We ran r2SCAN+rVV10 on a Pca2_1 Hf₀.₅Zr₀.₅O₂ (111) slab in vacuum (5 cation layers) (polar axis along c, alternating Hf/Zr layers, 1 OH⁻ added to the positive face and 1 H⁺ to the negative face per 1×2 cell (91 Å²)) (remark: not checked against measurements) and found that its mean bond length of OH bound to 2 cations (at the polarization's positive face) is 2.28 Å and its mean Bader charge of OH bound to 2 cations (at the polarization's positive face) is -0.69 e.